compound	symmetry	case	functional	remark	result
monoclinic HfO2	P21/c	Lu on Hf's site next to interstitial Li, in its lowest form at each charge	r2SCAN	not checked against measurements	V_rel (q = 0) 7.2 Å3; dE_f/dε for biaxial strain in the (001) plane, tension positive, q = 0 -131 meV/%; slope of defect formation energy vs. axial tensile strain, uniaxial stress in the [100] direction, q = 0 -66 meV/%
MgZn3Se4	P-43m	Sb_Se, chemically ordered alloy	G₀W₀@r²SCAN + r²SCAN relaxation energies	a charge may not be stable; an unsure finite-size correction; the host's gap may be too narrow; not converged with the cell's size; not checked against measurements	transition level ε(+4/+3) measured from the VBM 0.05 eV
antipolar orthorhombic (Pbca) Hf0.5Zr0.5O2 with La on 3.12% of the cation sites and P on 3.12% of the cation sites	-	stress-free, one quasi-random Hf15Zr15LaPO64 cell	r²SCAN+rVV10	-	average Bader charge per La atom 2.15 e; average Bader charge per Hf atom 2.73 e; average Bader charge per Zr atom 2.69 e; average Bader charge per P atom 3.83 e; average Bader charge per O atom -1.36 e
O-modified Ge(100) (1.6 O atoms/nm² added to the clean p(2×2) buckled-dimer surface)	-	recoil ejection of Ge from the surface, outward normal recoil of Ge (3 Ge-Ge, 2 Ge-O surface bonds, depth 0.82 Å below the top atom), cell area 1.28 nm², 0 K	r²SCAN+rVV10 on r²SCAN geometries	the same calculation in r2SCAN missed its lab check on differences between elements' cohesive energies	unrelaxed removal energy of neutral Ge (all atoms fixed) 8.02 eV
Si(111), with one OH on each top Si atom	-	ordered monolayer of the silanetriol C18H40O3Si (O-H* + R-Si(OH)3 → O-Si(OH)2R* + H2O, R = octadecyl), 3.91 molecules per nm², 2 per cell	optB88-vdW on rev-vdW-DF2 geometries	this kind of calculation missed its lab check; such changes were mostly too negative; the silanes aren't cross-linked	work function shift ΔΦ on coating (vacuum-level step, excluding band bending) 0.17 eV
CoAl	Pm-3m	free-standing [111] nanowire (d = 1.47 nm), 74-atom Al37Co37 repeat unit, axial transport at 300 K	r²SCAN on rescaled PBEsol geometries	not checked against measurements; functionals differ widely on its moments; the k-mesh may miscount a channel	ballistic conductance G with a rigid -0.2 eV shift of the Fermi level 11.2 G₀; ballistic conductance G with a rigid -0.1 eV shift of the Fermi level 10.6 G₀; ballistic conductance G with a rigid +0.1 eV shift of the Fermi level 9.37 G₀; ballistic conductance G with a rigid +0.2 eV shift of the Fermi level 8.02 G₀
α-GaN	-	Li_Ga–As_N complex, charge -1, spin 1/2, about C3v symmetry, nucleus: N with 3 Ga at 1.89 to 1.90 Å and 1 Li at 1.96 Å, 3.05 Å from the atom with the most spin, mean of 3 alike	HSE06	-	integrated p spin density inside the atomic PAW sphere 0.061 electrons
tin cluster (n = 2) on a monolayer WS2 support	-	lowest-energy geometry found, no chemical reaction with the support	rev-vdW-DF2	the same calculation in r2SCAN+rVV10 missed its lab check; the program warned about an electronic state	per-atom atomization energy of the supported cluster, to free atoms and the bare surface 1.92 eV